Relaxed structures from a DFT study of MgCp2 adsorbed on Mo(110), with half a layer of O in threefold hollows (2×1)

They can include metastable forms and reference structures, such as a clean host or a free molecule. Learned potentials proposed many of the starting structures, and made any amorphous part.

A slab (C10H10MgMo64O8), relaxed in r2SCAN+rVV10 with the first 32 atoms held:
93
Lattice="10.8912 0 0 -3.6304 10.2683 0 0 0 29" pbc="T T F"
Mo 0.908 1.284 5
Mo 3.63 1.284 5
Mo 6.353 1.284 5
Mo 9.076 1.284 5
Mo 0 3.851 5
Mo 2.723 3.851 5
Mo 5.446 3.851 5
Mo 8.168 3.851 5
Mo -0.908 6.418 5
Mo 1.815 6.418 5
Mo 4.538 6.418 5
Mo 7.261 6.418 5
Mo -1.815 8.985 5
Mo 0.908 8.985 5
Mo 3.63 8.985 5
Mo 6.353 8.985 5
Mo 0 0 7.223
Mo 2.723 0 7.223
Mo 5.446 0 7.223
Mo 8.168 0 7.223
Mo -0.908 2.567 7.223
Mo 1.815 2.567 7.223
Mo 4.538 2.567 7.223
Mo 7.261 2.567 7.223
Mo -1.815 5.134 7.223
Mo 0.908 5.134 7.223
Mo 3.63 5.134 7.223
Mo 6.353 5.134 7.223
Mo -2.723 7.701 7.223
Mo 0 7.701 7.223
Mo 2.723 7.701 7.223
Mo 5.446 7.701 7.223
Mo 3.611 1.29 9.414
Mo 9.056 1.298 9.445
Mo 2.71 3.864 9.415
Mo 1.798 6.439 9.407
Mo 7.263 6.425 9.445
Mo 0.895 9.015 9.417
Mo 6.334 8.999 9.43
Mo 0.896 1.29 9.486
Mo 6.354 1.296 9.493
Mo -0.023 3.87 9.487
Mo 5.45 3.855 9.486
Mo 8.152 3.869 9.454
Mo -0.906 6.43 9.476
Mo 4.539 6.425 9.482
Mo -1.823 8.992 9.478
Mo 3.627 8.994 9.486
Mo 10.783 0.046 11.649
Mo 5.33 0.089 11.626
Mo 4.406 2.619 11.608
Mo 9.863 2.64 11.627
Mo 0.922 5.108 11.643
Mo 3.476 5.244 11.596
Mo 2.635 7.786 11.613
Mo 8.058 7.781 11.624
Mo 1.849 2.514 11.663
Mo 7.255 2.54 11.739
Mo 6.368 5.105 11.685
Mo 0.027 7.681 11.651
Mo 5.458 7.654 11.705
Mo -0.889 10.23 11.687
Mo 4.554 10.232 11.707
Mo 8.933 5.146 11.79
O 1.292 0.9 12.809
O 6.748 0.888 12.831
O 0.475 3.457 12.779
O -0.359 6.119 12.819
O -1.403 8.601 12.802
O 4.039 8.603 12.826
O 5.762 3.479 12.883
O 4.981 5.983 12.906
H -0.855 4.318 14.022
C 8.971 4.352 14.186
H 1.844 5.411 14.265
H -2.261 6.552 14.332
Mg 4.95 4.578 14.398
C 8.235 5.551 14.428
H 2.315 2.756 14.489
H 8.588 2.245 14.824
C 8.262 3.276 14.788
C 2.59 4.941 14.892
C 2.832 3.545 15.017
C 7.113 5.202 15.22
C 7.155 3.805 15.455
H 6.469 5.925 15.711
C 3.378 5.612 15.857
H 3.404 6.679 16.02
H 6.473 3.238 16.074
C 3.767 3.358 16.059
H 4.13 2.405 16.416
C 4.094 4.634 16.588
H 4.77 4.825 17.409
